We ran scalar-relativistic ωB97M-V on a two-atom system of uncharged V and Se in free space (lowest potential curve found, separated-atom asymptote set to zero) (remark: not checked against measurements) and found that its interaction energy at a separation of 1.2 Å is 44.86 eV, its interaction energy at a separation of 1.3 Å is 28.57 eV, its interaction energy at a separation of 1.4 Å is 17.05 eV, its interaction energy at a separation of 1.5 Å is 9.462 eV, its interaction energy at a separation of 1.6 Å is 4.493 eV and its interaction energy at a separation of 1.8 Å is -1.021 eV.
We ran scalar-relativistic MP2 on an isolated pair of neutral Pd and La atoms (lowest electronic state found, relative to the separate atoms) (remark: not checked against measurements) and found that its interaction energy at a separation of 2 Å is -2.821 eV and its interaction energy at a separation of 2.2 Å is -4.038 eV.
When a two-atom system of uncharged Mg and Sn in free space (lowest potential curve found, separated-atom asymptote set to zero) is calculated with scalar-relativistic LDA (remark: not checked against measurements), the interaction energy at a separation of 0.5 Å is 1137.2 eV, the interaction energy at a separation of 0.6 Å is 653.7 eV, the interaction energy at a separation of 0.7 Å is 404.3 eV, the interaction energy at a separation of 0.8 Å is 259.0 eV, the interaction energy at a separation of 0.9 Å is 162.3 eV and the interaction energy at a separation of 1 Å is 102.4 eV.
We ran scalar-relativistic ωB97M-V on a two-atom system of uncharged Pd and Sb in free space (lowest potential curve found, separated-atom asymptote set to zero) (remark: not checked against measurements) and found that its interaction energy at a separation of 2.4 Å is -1.371 eV.
We ran scalar-relativistic PBE0 on a two-atom system of uncharged H and Pt in free space (lowest potential curve found, separated-atom asymptote set to zero) (remark: not checked against measurements; lacks spin-orbit coupling, which matters here) and found that its interaction energy at a separation of 1 Å is 4.275 eV, its interaction energy at a separation of 1.1 Å is 0.602 eV, its interaction energy at a separation of 1.2 Å is -1.531 eV and its interaction energy at a separation of 1.3 Å is -2.700 eV.
When a two-atom system of uncharged Rb and W in free space (lowest potential curve found, separated-atom asymptote set to zero) is calculated with scalar-relativistic PBE0 (remark: not checked against measurements; lacks spin-orbit coupling, which matters here), the interaction energy at a separation of 1.8 Å is 8.874 eV, the interaction energy at a separation of 2 Å is 4.005 eV, the interaction energy at a separation of 2.2 Å is 1.730 eV, the interaction energy at a separation of 2.4 Å is 0.522 eV, the interaction energy at a separation of 2.6 Å is -0.195 eV and the interaction energy at a separation of 2.8 Å is -0.618 eV.
When a two-atom system of uncharged Ar and Y in free space (lowest potential curve found, separated-atom asymptote set to zero) is calculated with scalar-relativistic Hartree-Fock (remark: not checked against measurements), the interaction energy at a separation of 0.6 Å is 760.7 eV, the interaction energy at a separation of 0.7 Å is 481.9 eV, the interaction energy at a separation of 0.8 Å is 318.1 eV, the interaction energy at a separation of 0.9 Å is 211.9 eV, the interaction energy at a separation of 1 Å is 141.2 eV and the interaction energy at a separation of 1.1 Å is 97.55 eV.
When a two-atom system of uncharged Xe and Pb in free space (lowest potential curve found, separated-atom asymptote set to zero) is calculated with scalar-relativistic CCSD(T) (remark: not checked against measurements; lacks spin-orbit coupling, which matters here), the interaction energy at a separation of 3.25 Å is -0.048 eV.
We ran scalar-relativistic LDA on a two-atom system of uncharged Ti and Zr in free space (lowest potential curve found, separated-atom asymptote set to zero) (remark: not checked against measurements) and found that its interaction energy at a separation of 1.2 Å is 40.14 eV, its interaction energy at a separation of 1.3 Å is 22.59 eV, its interaction energy at a separation of 1.4 Å is 11.37 eV, its interaction energy at a separation of 1.5 Å is 4.313 eV, its interaction energy at a separation of 1.6 Å is 0.060 eV and its interaction energy at a separation of 1.8 Å is -3.665 eV.
When a two-atom system of uncharged F and Tc in free space (lowest potential curve found, separated-atom asymptote set to zero) is calculated with scalar-relativistic PBE0 (remark: not checked against measurements), the interaction energy at a separation of 1.1 Å is 25.63 eV, the interaction energy at a separation of 1.2 Å is 14.15 eV, the interaction energy at a separation of 1.3 Å is 6.975 eV, the interaction energy at a separation of 1.4 Å is 1.733 eV, the interaction energy at a separation of 1.5 Å is -1.401 eV and the interaction energy at a separation of 1.6 Å is -3.153 eV.
When a two-atom system of uncharged Na and Cs in free space (lowest potential curve found, separated-atom asymptote set to zero) is calculated with scalar-relativistic MP2 (remark: not checked against measurements), the interaction energy at a separation of 2 Å is 4.237 eV, the interaction energy at a separation of 2.2 Å is 2.310 eV, the interaction energy at a separation of 2.4 Å is 1.256 eV, the interaction energy at a separation of 2.6 Å is 0.630 eV, the interaction energy at a separation of 2.8 Å is 0.223 eV and the interaction energy at a separation of 3 Å is -0.052 eV.
When an isolated neutral Zn–Zn atom pair (lowest potential curve found, separated-atom asymptote set to zero) is calculated with scalar-relativistic MP2 (remark: not checked against measurements; less sure, as one determinant describes the pair poorly), the interaction energy at a separation of 0.9 Å is 168.0 eV.
When a two-atom system of uncharged O and Cs in free space (lowest potential curve found, separated-atom asymptote set to zero) is calculated with scalar-relativistic Hartree-Fock (remark: not checked against measurements), the interaction energy at a separation of 0.5 Å is 877.0 eV, the interaction energy at a separation of 0.6 Å is 504.2 eV, the interaction energy at a separation of 0.7 Å is 310.0 eV, the interaction energy at a separation of 0.8 Å is 196.8 eV, the interaction energy at a separation of 0.9 Å is 123.0 eV and the interaction energy at a separation of 1 Å is 75.07 eV.
We ran scalar-relativistic LDA on a two-atom system of uncharged Cr and Ru in free space (lowest potential curve found, separated-atom asymptote set to zero) (remark: not checked against measurements) and found that its interaction energy at a separation of 1.2 Å is 28.61 eV, its interaction energy at a separation of 1.3 Å is 13.34 eV, its interaction energy at a separation of 1.4 Å is 4.372 eV, its interaction energy at a separation of 1.5 Å is -0.633 eV, its interaction energy at a separation of 1.6 Å is -3.226 eV and its interaction energy at a separation of 1.8 Å is -4.712 eV.
We ran scalar-relativistic CCSD(T) on a two-atom system of uncharged K and Cd in free space (lowest potential curve found, separated-atom asymptote set to zero) (remark: not checked against measurements) and found that its interaction energy at a separation of 3.5 Å is -0.005 eV.
When a two-atom system of uncharged Sc and Hf in free space (lowest potential curve found, separated-atom asymptote set to zero) is calculated with scalar-relativistic LDA (remark: not checked against measurements; lacks spin-orbit coupling, which matters here), the interaction energy at a separation of 1.6 Å is 5.336 eV, the interaction energy at a separation of 1.8 Å is -0.079 eV, the interaction energy at a separation of 2 Å is -2.189 eV and the interaction energy at a separation of 2.2 Å is -2.711 eV.
When a two-atom system of uncharged Se and In in free space (lowest potential curve found, separated-atom asymptote set to zero) is calculated with scalar-relativistic ωB97M-V (remark: not checked against measurements), the interaction energy at a separation of 1.4 Å is 30.89 eV, the interaction energy at a separation of 1.5 Å is 19.32 eV, the interaction energy at a separation of 1.6 Å is 11.51 eV, the interaction energy at a separation of 1.8 Å is 2.688 eV, the interaction energy at a separation of 2 Å is -1.124 eV and the interaction energy at a separation of 2.2 Å is -2.516 eV.
When an isolated pair of neutral Ca and Cr atoms (lowest electronic state found, relative to the separate atoms) is calculated with scalar-relativistic ωB97M-V (remark: not checked against measurements), the interaction energy at a separation of 0.2 Å is 9155.2 eV, the interaction energy at a separation of 0.25 Å is 5729.5 eV, the interaction energy at a separation of 0.3 Å is 3740.8 eV, the interaction energy at a separation of 0.35 Å is 2516.3 eV, the interaction energy at a separation of 0.4 Å is 1749.3 eV and the interaction energy at a separation of 0.45 Å is 1260.6 eV.
We ran scalar-relativistic PBE0 on an isolated pair of neutral Co and Hf atoms (lowest electronic state found, relative to the separate atoms) (remark: not checked against measurements) and found that its interaction energy at a separation of 0.3 Å is 10602.0 eV, its interaction energy at a separation of 0.35 Å is 7011.7 eV, its interaction energy at a separation of 0.4 Å is 4722.8 eV, its interaction energy at a separation of 0.45 Å is 3273.2 eV, its interaction energy at a separation of 0.5 Å is 2333.6 eV and its interaction energy at a separation of 0.6 Å is 1248.8 eV.
We ran scalar-relativistic PBE0 on a two-atom system of uncharged Sb and La in free space (lowest potential curve found, separated-atom asymptote set to zero) (remark: not checked against measurements) and found that its interaction energy at a separation of 1.4 Å is 70.95 eV, its interaction energy at a separation of 1.5 Å is 49.38 eV, its interaction energy at a separation of 1.6 Å is 33.99 eV, its interaction energy at a separation of 1.8 Å is 15.32 eV, its interaction energy at a separation of 2 Å is 5.395 eV and its interaction energy at a separation of 2.2 Å is 0.408 eV.
When an isolated pair of neutral Mn atoms (lowest electronic state found, relative to the separate atoms) is calculated with scalar-relativistic MP2 (remark: not checked against measurements; far from CCSD(T), as second order isn't enough), the interaction energy at a separation of 1 Å is 47.24 eV, the interaction energy at a separation of 1.1 Å is 20.99 eV, the interaction energy at a separation of 1.2 Å is 4.159 eV, the interaction energy at a separation of 1.3 Å is -7.070 eV, the interaction energy at a separation of 1.4 Å is -14.27 eV and the interaction energy at a separation of 1.5 Å is -20.33 eV.
We ran scalar-relativistic CCSD(T) on a two-atom system of uncharged Be and Cl in free space (lowest potential curve found, separated-atom asymptote set to zero) (remark: not checked against measurements) and found that its interaction energy at a separation of 0.07 Å is 8844.0 eV, its interaction energy at a separation of 0.1 Å is 5261.1 eV, its interaction energy at a separation of 0.125 Å is 3708.2 eV, its interaction energy at a separation of 0.15 Å is 2752.1 eV, its interaction energy at a separation of 0.2 Å is 1685.8 eV and its interaction energy at a separation of 0.25 Å is 1119.8 eV.
We ran scalar-relativistic CCSD(T) on an isolated pair of neutral Al and Ba atoms (lowest electronic state found, relative to the separate atoms) (remark: not checked against measurements) and found that its interaction energy at a separation of 0.25 Å is 7662.4 eV, its interaction energy at a separation of 0.3 Å is 5108.2 eV, its interaction energy at a separation of 0.4 Å is 2465.6 eV, its interaction energy at a separation of 0.5 Å is 1334.3 eV, its interaction energy at a separation of 0.6 Å is 795.9 eV and its interaction energy at a separation of 0.7 Å is 485.4 eV.
When a two-atom system of uncharged Sn and Hg in free space (lowest potential curve found, separated-atom asymptote set to zero) is calculated with scalar-relativistic r2SCAN (remark: not checked against measurements), the interaction energy at a separation of 1.5 Å is 39.21 eV, the interaction energy at a separation of 1.6 Å is 25.35 eV, the interaction energy at a separation of 1.8 Å is 10.30 eV, the interaction energy at a separation of 2 Å is 3.777 eV, the interaction energy at a separation of 2.2 Å is 0.984 eV and the interaction energy at a separation of 2.4 Å is -0.145 eV.
We ran scalar-relativistic LDA on an isolated pair of neutral Mo and Ag atoms (lowest electronic state found, relative to the separate atoms) (remark: not checked against measurements) and found that its interaction energy at a separation of 0.7 Å is 953.3 eV, its interaction energy at a separation of 0.8 Å is 555.3 eV, its interaction energy at a separation of 0.9 Å is 330.0 eV, its interaction energy at a separation of 1 Å is 202.2 eV, its interaction energy at a separation of 1.1 Å is 127.1 eV and its interaction energy at a separation of 1.2 Å is 80.89 eV.
We ran scalar-relativistic LDA on an isolated pair of neutral Cu and Ag atoms (lowest electronic state found, relative to the separate atoms) (remark: not checked against measurements) and found that its interaction energy at a separation of 1.3 Å is 34.57 eV, its interaction energy at a separation of 1.4 Å is 20.78 eV, its interaction energy at a separation of 1.5 Å is 11.96 eV, its interaction energy at a separation of 1.6 Å is 6.314 eV, its interaction energy at a separation of 1.8 Å is 0.450 eV and its interaction energy at a separation of 2 Å is -1.783 eV.
We ran scalar-relativistic LDA on a two-atom system of uncharged Y and Pd in free space (lowest potential curve found, separated-atom asymptote set to zero) (remark: not checked against measurements) and found that its interaction energy at a separation of 1.3 Å is 41.79 eV, its interaction energy at a separation of 1.4 Å is 24.25 eV, its interaction energy at a separation of 1.5 Å is 13.08 eV, its interaction energy at a separation of 1.6 Å is 6.012 eV, its interaction energy at a separation of 1.8 Å is -1.164 eV and its interaction energy at a separation of 2 Å is -3.782 eV.
We ran scalar-relativistic ωB97M-V on a two-atom system of uncharged Rb and Nb in free space (lowest potential curve found, separated-atom asymptote set to zero) (remark: not checked against measurements) and found that its interaction energy at a separation of 0.7 Å is 748.4 eV, its interaction energy at a separation of 0.8 Å is 473.7 eV, its interaction energy at a separation of 0.9 Å is 307.3 eV, its interaction energy at a separation of 1 Å is 201.5 eV, its interaction energy at a separation of 1.1 Å is 134.1 eV and its interaction energy at a separation of 1.2 Å is 89.55 eV.
When an isolated pair of neutral He and I atoms (lowest electronic state found, relative to the separate atoms) is calculated with scalar-relativistic CCSD(T) (remark: not checked against measurements), the interaction energy at a separation of 1.4 Å is 6.477 eV, the interaction energy at a separation of 1.5 Å is 4.704 eV, the interaction energy at a separation of 1.6 Å is 3.431 eV, the interaction energy at a separation of 1.8 Å is 1.824 eV, the interaction energy at a separation of 2 Å is 0.957 eV and the interaction energy at a separation of 2.2 Å is 0.490 eV.
When an isolated pair of neutral P and Ta atoms (lowest electronic state found, relative to the separate atoms) is calculated with scalar-relativistic LDA (remark: not checked against measurements), the interaction energy at a separation of 0.6 Å is 829.3 eV, the interaction energy at a separation of 0.7 Å is 485.7 eV and the interaction energy at a separation of 0.8 Å is 299.4 eV.
We ran scalar-relativistic PBE0 on a two-atom system of uncharged Fe and Y in free space (lowest potential curve found, separated-atom asymptote set to zero) (remark: not checked against measurements) and found that its interaction energy at a separation of 0.25 Å is 10351.9 eV, its interaction energy at a separation of 0.3 Å is 6837.0 eV, its interaction energy at a separation of 0.35 Å is 4533.6 eV, its interaction energy at a separation of 0.4 Å is 3139.2 eV, its interaction energy at a separation of 0.45 Å is 2254.9 eV and its interaction energy at a separation of 0.5 Å is 1648.2 eV.
When an isolated pair of neutral H and K atoms (lowest electronic state found, relative to the separate atoms) is calculated with scalar-relativistic LDA (remark: not checked against measurements), the interaction energy at a separation of 0.25 Å is 334.3 eV, the interaction energy at a separation of 0.3 Å is 237.8 eV, the interaction energy at a separation of 0.35 Å is 173.1 eV, the interaction energy at a separation of 0.4 Å is 127.6 eV, the interaction energy at a separation of 0.45 Å is 95.03 eV and the interaction energy at a separation of 0.5 Å is 71.52 eV.